{"compound": "Mo(110) slab with a p(2×1) array of O adatoms in threefold-coordinated hollows (½ monolayer)", "system": "surface Mo atom (bonded to O and 10 Mo, and to N of the adsorbate; 0.9 Å below the adsorbate-free surface's top heavy atom; one of 2 alike) beside reacted Hf(NMe2)4 (split into C6H18HfN3 (on Mo and O) and C2H6N (on Mo)), 0.89 nm⁻² coverage", "method": "r²SCAN+rVV10", "remark": "other products may be lower", "r(Mo-O) [angstrom]": 2.18, "minimum bond distance r_min(Mo–Mo) [angstrom]": 2.56, "maximum Mo–Mo bond length [angstrom]": 3.35, "r(Mo_surf–N_ads) [angstrom]": 2.41}